When rhombohedral Hf2 N2 Ta1 [R-3m] is calculated with r2SCAN meta-GGA, the ρ(300 K) is 43.5 μΩ·cm.
When Ca2PtAuN [P4/mmm] (on the lattice of Ca2NiAuN) is calculated with GGA-PBEsol, the ρ(300 K) is 9.4 μΩ·cm.
We ran GGA-PBEsol on trigonal Ag1 Ba2 [P-3m1] and found that its ρ(300 K) is 50.3 μΩ·cm.
When YAu2Zn3 [P6/mmm] is calculated with r2SCAN meta-GGA, the ρ(300 K) is 32.5 μΩ·cm.
When hexagonal Ba1 Cu1 Ge1 [P-6m2] is calculated with r2SCAN meta-GGA, the ρ(300 K) is 35.7 μΩ·cm.
We ran GGA-PBEsol on orthorhombic Cu1 La1 Ni1 Y1 [Amm2] and found that its ρ(300 K) is 54.2 μΩ·cm.
When tetragonal Ir1 Pd1 Zr6 [I4/mmm] (in the Ti6IrPd lattice) is calculated with GGA-PBEsol, the ρ(300 K) is 25.6 μΩ·cm.
We ran GGA-PBEsol on WMoRuNi [Pmmm] and found that its ρ(300 K) is 13.3 μΩ·cm.
When cubic Pd7 Sr1 [Fm-3m] is calculated with GGA-PBEsol, the ρ(300 K) is 19.7 μΩ·cm.
We ran r2SCAN meta-GGA on AuAg2In [Pmmm] and found that its ρ(300 K) is 6.6 μΩ·cm.
We ran GGA-PBEsol on IrPt2Zn [P4/mmm] and found that its ρ(300 K) is 13.0 μΩ·cm.
We ran GGA-PBEsol on tetragonal Ga1 In1 Ti2 [P4/mmm] and found that its ρ(300 K) is 18.1 μΩ·cm.
When Mg3TaIr4 [P4/mmm] is calculated with r2SCAN meta-GGA, the ρ(300 K) is 4.4 μΩ·cm.
When WPt5 [R32] is calculated with GGA-PBEsol, the ρ(300 K) is 41.2 μΩ·cm.
We ran GGA-PBEsol on orthorhombic Pt1 Ru1 [Pmma] and found that its ρ(300 K) is 17.8 μΩ·cm.
We ran GGA-PBEsol on NbS [P-6m2] (remark: doubtful) and found that its ρ(300 K) is 15.9 μΩ·cm.
We ran GGA-PBEsol on MoP [P-6m2] and found that its ρ(300 K) is 10.2 μΩ·cm.
We ran r2SCAN meta-GGA on hexagonal Ag3 Pd3 Sn2 [P-6m2] and found that its ρ(300 K) is 16.2 μΩ·cm.
When RuAl5 [P-62m] is calculated with r2SCAN meta-GGA, the ρ(300 K) is 36.2 μΩ·cm.
We ran GGA-PBEsol on cubic Al1 N1 Y3 [Pm-3m] (biaxially strained by -0.8% in the (111) plane) and found that its ρ(300 K) is 22.6 μΩ·cm.
We ran GGA-PBEsol on tetragonal Ag2 Hf1 Pt1 [I4/mmm] and found that its ρ(300 K) is 30.5 μΩ·cm.
When tetragonal Nb1 Pd1 Pt1 Rh1 [I-4m2] is calculated with GGA-PBEsol, the ρ(300 K) is 19.9 μΩ·cm.
When tetragonal Ca1 Rh1 Sn3 [I4mm] is calculated with GGA-PBEsol, the ρ(300 K) is 35.3 μΩ·cm.
When VMoN [P31m] is calculated with r2SCAN meta-GGA, the ρ(300 K) is 65.3 μΩ·cm.